DFT-r2SCAN gives Ba3Zn3Bi4 (R-3m) a formation energy of -0.54 eV/atom. r2SCAN+rVV10 predicts that NbMoMn₃P₅ (Pmc2₁) has a formation energy of -0.68 eV/atom.